First-principles data

Crystal	System	Theory	Remark	Result
Si3≡Si• dangling bond near the HfSiO$_{4}$/Si(001) interface	0.7 Å into the Si from interface 1, the upper (001) face of Si against HfSiO4, Fermi level at the VBM of Si, against H2 molecules	HISS	one site in one model; not checked against measurements	formation energy of the charge state +1 defect from the hydrogen-passivated site 0.98 eV; formation energy of the charge state 0 defect from the hydrogen-passivated site 1.22 eV; formation energy of the charge state -1 defect from the hydrogen-passivated site 2.51 eV
N dangling bond bonded to three Ga, close to the interface of Si$_{3}$N$_{4}$ on polar GaN faces	1.0 Å into the GaN from interface 2, the N face, (000-1), of GaN against Si3N4, Fermi level at the VBM of GaN, against H2 molecules	HISS	one site in one model; a nearby site is lower; a lower state of another sort isn't counted; not checked against measurements	formation energy of the charge state 0 defect from the hydrogen-passivated site 2.11 eV
SiO$_{2}$ layer on Si$_{0.75}$Ge$_{0.25}$(110) strained to match silicon in-plane	Si dangling bond (backed by three Si, a centre of the Pb family) near the interface, 1.0 Å into the Si0.75Ge0.25 from interface 1, Fermi level at the VBM of Si0.75Ge0.25, against H2 molecules	HSE06	one site in one model; not checked against measurements	formation energy of the charge state +1 defect from the hydrogen-passivated site 1.32 eV; formation energy of the charge state 0 defect from the hydrogen-passivated site 1.17 eV; formation energy of the charge state -1 defect from the hydrogen-passivated site 1.81 eV
O dangling bond with one Si back-bond near the SiO$_{2}$/Si(001) interface (model 2)	3.8 Å into the amorphous SiO2 from interface 2, Fermi level at the VBM of Si, against H2 molecules	HSE06	one site in one model; not checked against measurements	formation energy of the charge state 0 defect from the hydrogen-passivated site 3.16 eV
As dangling bond (backed by one Al, one Ga and one In) near the interface of Al2O3 on As-terminated In0.5Ga0.5As(001)	0.8 Å into the In0.5Ga0.5As from interface 2, the lower As-terminated (001) face of In0.5Ga0.5As against Al2O3, Fermi level at the VBM of In0.5Ga0.5As, against H2 molecules	HISS	one site in one model; the defect moves or rebonds away from this site; not checked against measurements	formation energy of the charge state +1 defect from the hydrogen-passivated site -0.22 eV
O dangling bond (one Hf back-bond) near the a-HfO$_{2}$/1L-WS$_{2}$ interface	2.0 Å into the amorphous HfO2 from interface 1, Fermi level at the VBM of monolayer WS2, against H2 molecules	HISS	one site in one model; not checked against measurements	formation energy of the charge state +1 defect from the hydrogen-passivated site 2.52 eV; formation energy of the charge state 0 defect from the hydrogen-passivated site 3.06 eV; formation energy of the charge state -1 defect from the hydrogen-passivated site 3.61 eV
Ga DB (As_2O back-bonded) near Al$_{2}$O$_{3}$/GaAs(001) with Ga termination	0.7 Å into the GaAs from interface 1, the upper cation-terminated (001) face of GaAs against Al2O3, Fermi level at the VBM of GaAs, against H2 molecules	HSE06	one site in one model; not checked against measurements	formation energy of the charge state +1 defect from the hydrogen-passivated site -0.28 eV; formation energy of the charge state 0 defect from the hydrogen-passivated site 0.87 eV; formation energy of the charge state -1 defect from the hydrogen-passivated site 1.98 eV
Ga dangling bond back-bonded to three N atoms near the interface of SiO$_{2}$ on the polar faces of GaN	0.7 Å into the GaN from interface 1, the Ga face, (0001), of GaN against SiO2, Fermi level at the VBM of GaN, against H2 molecules	r²SCAN	one site in one model; not checked against measurements	formation energy of the charge state +1 defect from the hydrogen-passivated site -1.26 eV; formation energy of the charge state 0 defect from the hydrogen-passivated site 1.05 eV; formation energy of the charge state -1 defect from the hydrogen-passivated site 4.12 eV
threefold-coordinated N with a dangling bond (bonded to two Ga and one Al) near Si$_{3}$N$_{4}$/Al$_{0.25}$Ga$_{0.75}$N interfaces on polar Al$_{0.25}$Ga$_{0.75}$N faces	1.0 Å into the Al0.25Ga0.75N from interface 2, the N face, (000-1), of Al0.25Ga0.75N against Si3N4, Fermi level at the VBM of Al0.25Ga0.75N, against H2 molecules	r²SCAN	one site in one model; a nearby site is lower; a lower state of another sort isn't counted; not checked against measurements	formation energy of the charge state 0 defect from the hydrogen-passivated site 1.77 eV
Ge3≡Ge• dangling bond near the GeO$_{2}$/Ge(111) interface	1.0 Å into the Ge from interface 1, Fermi level at the VBM of Ge, against H2 molecules	HISS	one site in one model; not checked against measurements	formation energy of the charge state +1 defect from the hydrogen-passivated site 1.04 eV; formation energy of the charge state 0 defect from the hydrogen-passivated site 0.89 eV; formation energy of the charge state -1 defect from the hydrogen-passivated site 1.27 eV
•N=Si2 center near the interface of Si$_{2}$N$_{2}$O on Si(001)	4.6 Å into the amorphous Si2N2O from interface 1, Fermi level at the VBM of Si, against H2 molecules	HISS	one site in one model; not checked against measurements	formation energy of the charge state 0 defect from the hydrogen-passivated site 2.43 eV; formation energy of the charge state -1 defect from the hydrogen-passivated site 2.38 eV
an N dangling bond (backed by three Ga) near the interface of HfO2 on GaN(0001)	1.2 Å into the GaN from interface 2, the N face, (000-1), of GaN against HfO2, Fermi level at the VBM of GaN, against H2 molecules	r²SCAN	one site in one model; not checked against measurements	formation energy of the charge state 0 defect from the hydrogen-passivated site 2.27 eV; formation energy of the charge state -1 defect from the hydrogen-passivated site 2.48 eV